Computed values

r²SCAN on HSE06 geometries predicts that the P-Mg pair (P_{C}–Mg_{Si}) in 4H-SiC (4H polytype, charge +2, spin 3/2, on the quasi-cubic site of C and the quasi-cubic site of Si, about C3v symmetry, nucleus: C with 3 Si at 1.85 to 1.89 Å and 1 Mg at 2.09 Å, with the most spin, mean of 3 alike) (remark: in a test radical the isotropic part was over 25% off the all-electron value) has a ¹³C isotropic hyperfine parameter a_iso of 28.3 MHz and a dipolar ¹³C hyperfine coupling constant T (A∥ = a_iso + 2T) of 16.6 MHz. r²SCAN with HSE06 band edges gives a Co dopant on a Ga site in alpha-Ga2O3 (remark: a further charge may be stable; this method missed its lab check) a highest thermodynamically stable charge state of 2 e and a q_min (lowest stable charge state) of -1 e. ωB97M-V/SMD//B3LYP-D4 gives the Si-N cleavage reaction in silicon nitride wet etching by aqueous H2F3⁻ (model cluster Si(NHSiH3)(NH2)2-NHSiH3) (explicit solvation by 3 further H2O, 1 mol dm⁻³ etchant, by an associative mechanism) (remark: this method missed its lab check) a product complex (PC) electronic energy relative to infinitely separated reactants of -166.1 kJ/mol. rev-vdW-DF2 predicts that the reaction Ni(EtCp)2* + H* → Ni(EtCp)* + EtCpH* on Al-terminated Ni2Al3(10-11) (EtCpH: 1-ethylcyclopentadiene) (remark: this method puts whole depositions too far uphill) has a ΔEr (each adsorbed species calculated separately) of -2.98 eV. r²SCAN on HSE06 geometries gives the N-F pair (N_{O}–F_{O}) in rutile SnO2 (P42/mnm) (charge +1, spin 1/2, about C2v symmetry, nucleus: O with 3 Sn at 2.01 to 2.06 Å, 3.27 Å from the atom with the most spin, mean of 2 alike) a ¹⁷O CQ of 6.12 MHz and a spin density integrated over the atom's Voronoi cell of -0.003 electrons. HSE06-D3(BJ)//r²SCAN+rVV10 predicts that the etch step *HfF4 + *O + HF(g) + HF(g) → *HfF4-F + *O-H + HF(g) (HF splitting its H-F bond over HfF4 and O, with a second HF as the proton's relay) on fluorinated (-111) surface of monoclinic HfO2 with 18.3 F atoms per nm² (initial Hf site coordination: 3 O at 1.96/1.98/2.22 Å + 4 F at 2.01/2.05/2.14/2.34 Å, A_cell = 1.31 nm²) (remark: not checked against measurements; a better way to the gas may need less; the surface is metastable, as it has a lower form) has an overall energy barrier, desorption included (largest energy rise from any state to any later state) of 1.80 eV. harmonic transition-state theory on RPBE//rev-vdW-DF2 predicts that the Langmuir–Hinshelwood step MoOCl4* + Si* → MoOCl3* + SiCl* on Si-precovered (16.9 Si per nm²), Si-terminated tetragonal MoSi2(112) (supercell area of 1.24 nm²) (remark: the surface itself rearranges; the layer rearranges into a lower form than its reference; the layer has a lower arrangement that the search missed; the barrier may be too high, as the path starts above the reactants' lowest state; the barrier may be too low, as DFT didn't follow the whole path; DFT didn't follow the whole path; may be too fast, as any rise to the separated fragments isn't counted) has a log10 of the forward rate constant in site⁻¹ s⁻¹ at 200 °C and unit coverages of 3.5, a log10 of the forward rate constant in site⁻¹ s⁻¹ at 300 °C and unit coverages of 5.3 and a log10 of the forward rate constant in site⁻¹ s⁻¹ at 400 °C and unit coverages of 6.6. PBEsol (partly with r²SCAN force constants) + T-matrix gives a F dopant on a Sb site in GaSb-I (charge state 0, optimized geometry with off-center F, similar to an interstitial-vacancy complex) (remark: not checked against measurements; from a small supercell, whose images affect the defect strongly; the host's gap nearly or wholly closes in this functional; sensitive to a small gap between the defect's levels) a frequency of the lowest phonon-scattering resonance, sharp or broad, determined from scattering phase shifts of 1.1 THz. r²SCAN+rVV10//rev-vdW-DF2 predicts that C2H2* → 2 CH* on Si-terminated Mo3Si(110) with 17.7 nm⁻² of preadsorbed Si (supercell area of 1.35 nm²) (remark: the same calculation in rev-vdW-DF2 missed its lab check on clean surfaces' barriers; the surface itself rearranges; the search may have missed a lower arrangement of the layer; the barrier may be too low, as DFT didn't follow the whole path) has an activation barrier relative to the adsorbed reactant of 1.42 eV, an apparent activation energy relative to the gas-phase reactant of -1.25 eV and a transition-state energy relative to that on the clean surface, both referenced to the gas phase of 0.10 eV. DD-PBE0 on HSE06 geometries predicts that an Ir dopant on a Ti site in rutile TiO2 (P42/mnm) (charge +3, spin 1, about D2h symmetry, nucleus: Ti with 6 O at 1.91 to 2.09 Å, 3.65 Å from the atom with the most spin, mean of 4 alike) (remark: the ground state is unsure) has a spin density integrated over the atom's Voronoi cell of 0.000 electrons. r²SCAN predicts that (Sr, Ti) co-doped layered hexagonal AlN with 12.5% Sr and 12.5% Ti on the cation sites, layers held flat (zero pressure, one Al36Sr6Ti6N48 SQS) (remark: the same calculation in HSE06 missed its lab check) has a computed E_gap (counting any defect levels) of 1.63 eV. RPBE on rescaled r²SCAN geometries gives a free-standing 1.31 nm thick (0001) film of TaSi2 (P6222) (6 atomic layers, 300 K, current along [11-20]) (remark: not checked against measurements) a conductance per unit width in the ballistic limit (Fermi energy shifted by -0.2 eV) of 10.1 G₀/nm, a conductance per unit width in the ballistic limit (Fermi energy shifted by -0.1 eV) of 9.91 G₀/nm, a conductance per unit width in the ballistic limit (Fermi energy shifted by +0.1 eV) of 10.2 G₀/nm and a conductance per unit width in the ballistic limit (Fermi energy shifted by +0.2 eV) of 9.63 G₀/nm. r²SCAN+rVV10 predicts that a shorted MIM structure with VN(001) plates and a (001)-oriented P4mm PbZr0.5Ti0.5O3 insulator (17 cation planes thick, ending in (Zr,Ti)O2, ordered alloy, rock-salt VN strained to fit the film, abrupt single-domain model) (remark: not checked against measurements; sensitive to spin; carriers spilled into the film in r2SCAN+rVV10, so barriers and fields reflect a pinned band edge, not the interface) has a dielectric displacement at the film centre of 77.7 μC/cm². r²SCAN+rVV10 gives Ba-doped polar orthorhombic Hf0.5Zr0.5O2 (Pca2₁) with Ba on 3.12% of cation sites and charge-compensating vacancies on 1.56% of O sites ((001)-oriented film at +2% biaxial strain, single Zr16Hf15BaO63 special quasirandom structure, lowest unconstrained polarization-switching path found for 32 formula units) a volume per cation site at the transition state of 35.03 Å^3 and a computed E_gap (at the transition state) of 4.06 eV. r²SCAN predicts that the vacancy-Mg pair (V_{P}–Mg_{Ga}) in 3C-GaP (ground-state structure at each charge state q) (remark: not checked against measurements) has a charge-state -1 relaxation volume, Fermi level pinned to the valence band edge of -12.1 Å^3, a relaxation volume for q = -1, EF at the CBM of -9.0 Å^3, a lowest (most negative or least positive) strain derivative of the formation energy among defect orientations, (001) biaxial tension, charge state -1, Fermi level at the valence band maximum of 43 meV/%, an upper bound over defect orientations of the formation energy change per unit tensile biaxial strain in the (001) plane, charge -1, Fermi level at VBM of 142 meV/%, a dE_f/dε for uniaxial stress ∥ [110] (ε > 0 in tension, q = -1, EF = E_VBM, min. over orientations) of -8 meV/% and a formation energy change per unit tensile strain under [110] uniaxial stress, highest value over orientations, q = -1, EF at the valence band maximum of 88 meV/%. HSE predicts that a vacant oxygen site near the boundary between the Al2O3 overlayer and arsenic-terminated GaAs(001) (2.2 Å into the amorphous Al2O3 from interface 1, the upper As-terminated (001) face of GaAs against Al2O3, at a site bonded to 4 Al, Fermi level at the VBM of GaAs, against O2 molecules) (remark: one site in one model; includes a wider rearrangement of the stack; not checked against measurements) has a ΔHf (q = +1) of 5.77 eV. r²SCAN predicts that Se-doped InGaZnO4 (R3m, 11.1% of Ga sites substituted, 1.4×10²¹ cm⁻³) (Ga and Zn in different layers, q = 0 dopant with periodic images, r2SCAN lattice of the undoped host, site point group m) (remark: not checked against measurements; the cell's shape limits the site symmetry; another form is close in energy, and other methods may prefer it) has a mean NN distance dNN of Se of 2.090 angstrom, a minimum nearest-neighbour distance of Se of 1.951 angstrom, a longest Se nearest-neighbor bond length of 2.457 angstrom, a deviation of the selenium position from the ideal site of 0.42 angstrom and an average first-nearest-neighbor (1NN) distance at the host site prior to substitution of 1.932 angstrom. rev-vdW-DF2//r²SCAN+rVV10 gives the reaction F* + H* → HF(g) (recombinative desorption) at an adatom and the nearest rest atom (Si-F and Ge-H) on otherwise clean adatom-terminated Si(111)(2×2) (1.54 nm² supercell) (remark: r2SCAN+rVV10 missed its lab check on barriers) an E_act of 2.21 eV and a reverse reaction barrier relative to the adsorbed product state of 0.35 eV. rev-vdW-DF2//r²SCAN+rVV10 gives the etch step (*Si)2(*SiH)Si(NH2) + HCl(g) → (*Si)2(*SiH)SiCl + NH3(g) (HCl replacing NH2) on Si(100)-(2×1), with one NH2 and one H on each dimer, and every NH2 on the same side of the row (1.18 nm² cell) (remark: r2SCAN+rVV10 missed its lab check on barriers; a higher saddle may lie on the way; a proton is already shared or passed in the adsorbed state; the saddle covers only a later part of the step) an activation barrier relative to the adsorbed reactants of 0.39 eV. r²SCAN molecular dynamics predicts that the recoil ejection of Mg from the surface of initially clean MgO(100) in which O is replaced by 2 Cl, 2.8 per square nanometre (surface-normal outward recoil, Er = 11.14 eV, Mg with 1 Mg-O / 3 Mg-Cl bonds to the surface, 0.40 Å below the topmost atom, lateral cell 1.41 nm², 0 K, one trajectory) has a peak retarding force on the recoiling magnesium atom of 4.21 eV/Å, a Mg rise at F_max of 2.06 angstrom, a polar emission angle as the Mg comes clear of the surface of 12 deg, a lateral translational energy of Mg upon detachment from the surface of 0.04 eV, a kinetic energy Ek of the slab as the magnesium atom comes free of the surface of 0.88 eV and a maximum substrate atom displacement at the moment of Mg escape of 0.99 angstrom. HSE predicts that the F-Ti pair (F_{i}–Ti_{Zr}) in monoclinic ZrO2 (P21/c) (ground-state structure at each charge state q) (remark: the supercell may bias an open shell's anisotropy; not checked against measurements) has a lowest diagonal component of the elastic dipole tensor in its principal axes, for charge state -2 and a Fermi level at the valence band edge (positive if it swells the crystal) of -3.1 eV, a P2 (principal elastic dipole components ordered P1 ≤ P2 ≤ P3, positive = expansive), q = -2, EF = E_VBM of -1.0 eV and a P1 in the -2 charge state for EF = Ev (elastic dipole principal values ordered P1 ≥ P2 ≥ P3, positive for dilatation of the crystal) of 3.0 eV. LDA gives tetragonal (P42/nmc) Hf0.75Zr0.25O2 with Ba on 3.12% of the cation sites and compensating vacancies on 1.56% of the O sites (stress-free, one quasi-random Hf23Zr8BaO63 cell) (remark: the same calculation in r2SCAN+rVV10 missed its lab check; the tetragonal cell is distorted, and is tetragonal only on average) an energy relative to the polar orthorhombic Pca2_1 phase of 33.4 meV per formula unit. DD-PBE0 on HSE06 geometries gives a Zr dopant on a Ga site in zinc blende GaAs (0 charge state, total spin 1/2, near-D2 geometry) a N↑ − N↓ summed over all As atoms of 0.17 electrons, a N↑ − N↓ summed over all Ga atoms of 0.15 electrons and a N↑ − N↓ summed over all Zr atoms of 0.68 electrons. ωB97M-V/SMD//B3LYP-D4 with no outer waters predicts that the aqueous conversion of [NiF(H2O)5]²⁺ (octahedral, doublet) to [Ni(HF)(OH)(H2O)4]²⁺ (octahedral, quartet) (mass-balanced with liquid-phase water) (remark: not checked against measurements) has a standard Gibbs free energy change at 25 °C of 7.1 kJ/mol.